Simulation summary

scandium gallium aluminum nitride (ScGa2AlN4) (P3m1) by WC → hole mass (harmonic mean over directions) 0.570 m_e
lithium cadmium zinc fluoride (Li2CdZnF6) (R3), uniaxially strained by +2.4% along [11-20], zero transverse strain by HSE06@PBE → theoretical band gap 6.22 eV
ScPb2TaO6 (Amm2), -1% biaxial strain in the (001) plane by DFT (r2SCAN) → energy relative to the unstrained cell 2.425 meV/atom, mean in-plane stress, positive in tension -2.849 GPa
hcp tin, P = 1.5 GPa by WC → density of states within about 0.2 eV of the Fermi level 0.492 states/eV per atom
Mg2GeO2Te2 (Cm) by PBE+D3(BJ) → density of states within about 0.4 eV of the Fermi level 0.096 states/eV per atom
V4CN3 (P3m1) by DFT-PBE → density of states within about 0.2 eV of the Fermi level 0.771 states/eV per atom
hafnium vanadium titanium nitride (HfVTiN3) (P-3m1), ordered, space group P-3m1, 33% unlike pairs by DFT-PBE → density of states within about 0.4 eV of the Fermi level 0.525 states/eV per atom
SnSSe, 2D sheet, uniaxial strain of +1.2% parallel to the shortest primitive vector by HSE06@PBE (remark: doubtful) → ionization energy 6.89 eV
CaAl2 intermetallic (I4/mmm), keeping the CaCd2 lattice by PET-OMat-S (machine-learned potential) (remark: doubtful: it relaxed to a cell whose proportions differ from the given one's by over 8%) → lowest optical phonon at the zone centre (negative if imaginary) 108.1 cm⁻¹
barium calcium ruthenium oxide (BaCaRu2O6) (I-42m) by SevenNet-0 (machine-learned potential) → lowest optical phonon at the zone centre (negative if imaginary) -98.68 cm⁻¹
indium gallium oxide (InGaO3) (Cm), sheared by +1.5% between the [010] and [100] axes by DFT-PBE → mean distance to the nearest neighbour 1.977 Å, shortest distance from Ga to its first shell of neighbours 1.899 Å, longest distance from Ga to its first shell of neighbours 2.125 Å
SrEu (Cmmm) by DFT-PBEsol → lattice constant a 4.434 Å, lattice constant b 6.359 Å, lattice constant c 6.377 Å, density 4.425 g/cm³, mean distance to the nearest neighbour 3.876 Å, shortest distance from Sr to its first shell of neighbours 3.876 Å